RuIr6 (C2/m), neutral vacant Ir site (VIr) (next to 11 Ir and 1 Ru), 28-atom cell, Ru-rich growth conditions / SevenNet-l3i5 (machine-learned potential) / formation energy 1.16 eV
WSiC2 (R3m), neutral C-on-W antisite, 28-atom cell, from the pure elements / PBEsol / formation energy 2.16 eV